| Compound | Space group | Theory | Refr. index | Optical birefringence | experiment |
|---|---|---|---|---|---|
| NaTaF6 | Fm-3m | r2SCAN, of the electrons alone, at long wavelengths | 1.342 | 0.000 | - |
| trigonal rubidium silicofluoride | P-3m1 | PBEsol, of the electrons alone | 1.441 | 0.018 | Rb2SiF6 (Fm-3m): refractive index 1.3534 (at 589 nm) |